Calculated properties

A Zn atom (bonded to 4 O; 3.98 Å from the defect) at an O vacancy (charge 0; the missing O was bonded to 1 In, 1 Ga and 1 Zn; nearest metals In at 1.6 Å, Ga at 1.7 Å, Zn at 1.8 Å, In at 3.7 Å and Zn at 4.0 Å) in amorphous InGaZnO4 of low density (4.75 g/cm³) was studied in HSE06 on r²SCAN geometries (remark: such values missed their lab check; a learned potential made the glass), where its ⁶⁷Zn NQCC (C_Q) equals 15.8 MHz.
the reaction TiBr4* + Si* → TiBr3* + SiBr* on Si-terminated C54-TiSi2(111) was studied in optB88-vdW//rev-vdW-DF2 (remark: the same calculation in rev-vdW-DF2 missed its lab check; the surface itself rearranges; the barrier may be too low, as DFT didn't follow the whole path), where its activation energy relative to the separately adsorbed reactants equals 0.41 eV.
Within rev-vdW-DF2//r²SCAN+rVV10, the reaction O-H* + Mn(EtCp)2 → O-Mn(EtCp)* + EtCpH (first ligand exchange) on hydroxylated (101) surface of α-cristobalite SiO2, 4.9 OH nm⁻², all single silanols (1.63 nm² slab cell) (remark: not checked against measurements; the gas's spin state is unsure) is found to have a reactant adsorption energy (negative if bound) of -2.03 eV, a reaction energy with both reactants and products at infinite separation of -0.27 eV, a reaction energy at the most stable site found, from separated reactants to separated products of -0.69 eV and a reaction energy to the adsorbed product state, referenced to the separated reactants, before desorption of -1.21 eV.
gaseous WOCl4⁻ (doublet, anion of: tetrachlorooxotungsten) was studied in ωB97X-D3(BJ), where its zero-point energy equals 0.226 eV, its lowest harmonic vibrational frequency equals 42 cm^-1 and its harmonic wavenumber of the highest-frequency mode equals 1083 cm^-1.
Within harmonic transition-state theory on optB88-vdW//rev-vdW-DF2, CH3OH* + Br* → CH3O* + HBr* over Mo(110) at an Br precoverage of 5.3 per nm² (simulation cell of 1.12 nm² in the surface plane) (remark: the same calculation in rev-vdW-DF2 missed its lab check on clean surfaces' barriers; the layer rearranges into a higher form than its reference, and a lower one may exist) is found to have a log10 of the forward rate constant in s⁻¹ at 200 °C, per site at unit coverages of 0.3, a log10 of the forward rate constant in s⁻¹ at 300 °C, per site at unit coverages of 2.5, a log10 of the forward rate constant in s⁻¹ at 400 °C, per site at unit coverages of 4.0 and a log₁₀(k_−1/s⁻¹), reverse step, per site with θ = 1 for each reacting adsorbate, T = 300 °C of 8.0.
An H atom (nearest O at 0.988 and 2.83 Å; its O has Ga at 1.93 Å (which has 4 O), Ga at 1.94 Å (4 O)) at an O vacancy holding two H (charge +1; as one H on metal and a hydroxyl; the missing O was bonded to 3 Ga; nearest metals Ga at 1.9 Å, Ga at 1.9 Å, Ga at 2.5 Å, Ga at 3.3 Å and Ga at 3.5 Å) in am-Ga2O3 was studied in DFT (r2SCAN) (remark: not checked against measurements; a learned potential made the glass; this form is never the stable one in HSE06), where its A_iso(¹H) equals -3.7 MHz, its smallest-magnitude principal value of the ¹H hyperfine tensor equals -15.8 MHz, its intermediate-magnitude principal value of the ¹H hyperfine tensor equals -20.1 MHz and its ¹H HFCC (largest-magnitude principal component) equals 24.8 MHz.
Within DD-PBE0 on HSE06 geometries, Cu on Hf's site in monoclinic HfO2 (space group P21/c) (charge +1, spin 1, about C1 symmetry, nucleus: Cu with 4 O at 1.80 to 1.84 Å, part of the defect, 1.84 Å from the atom with the most spin) (remark: a lower, rearranged state exists; the ground state is unsure) is found to have a site spin magnetisation (Voronoi-cell integration) of 0.009 electrons.
Within ωB97M-V with measured sublimation enthalpies, the reaction 1/2 [RuF5]2(g) + 5/2 HCOOH(g) → Ru(s) + 5/2 CO2(g) + 5 HF(g) (remark: this method missed its lab check) is found to have an enthalpy of reaction at 298 K of -5.02 eV.
β-Si3N4(0001) (6.0 NH2/nm², 6.0 NH/nm²) after uptake of 0.7 HCl/nm² (lateral cell area of 1.50 nm²) was studied in r²SCAN+rVV10 (remark: from a provisional projection), where its mean ICOHP per H-N bond, added H with 1 N neighbors equals -7.96 eV and its mean H-N bond order (ICOBI) for added H bonded to 1 N equals 0.70.
The Si recoil in silicon (space group Fd-3m, no. 227) (PKA coordinated by 4 Si, 144-atom supercell, 0 K, recoil direction [-0.6 1 -0.49], 18° from the direction to a bonded neighbor, impact parameter 0.7 Å with the Si atom 2.2 Å ahead, single trajectory, PKA energy 14.3 eV) was studied in r²SCAN molecular dynamics, where its distance between the recoiling atom and its original site 37.55 fs into the recoil equals 1.36 Å and its distance between the recoiling atom and its original site 55.81 fs into the recoil equals 1.37 Å.